crystal & symmetry & theory & result \\
\hline
AlCr3Te6 & No. 162 & r2SCAN & volume 25.7 Å³ per atom \\
ZnIn2GeN4 & Pmn21 & r2SCAN & net moment 0.00 μB per atom \\